DFT results

Calculations on an O atom (bonded to 1 In, 1 Ga and 2 Zn; 2.68 Å from the defect) at an O vacancy holding two H (charge 0; as two H on metals; the missing O was bonded to 2 In and 2 Zn; nearest metals Zn at 1.8 Å, In at 2.2 Å, In at 2.4 Å, Zn at 2.6 Å and Ga at 3.3 Å) in amorphous In-Ga-Zn-O (In:Ga:Zn = 1:1:2) with DFT (r2SCAN) (remark: not checked against measurements; a learned potential made the glass; with the core hole its sign may differ) yield an O 1s binding energy shift in the initial-state approximation, relative to the O mean in the pristine film of 0.10 eV and a change in the atom's initial-state O 1s binding energy on introducing the defect of -0.37 eV.
With rev-vdW-DF2, we obtain for the surface reaction CH3OH_ads → CH3O_ads + H_ads on Ru(0001) with 5.9 × 10¹⁴ cm⁻² of preadsorbed O (surface cell area 1.02 nm²) (remark: this method missed its lab check on clean surfaces' barriers; any barrier to entering the layer is left out) a TS energy vs. gas-phase reactant of -0.01 eV.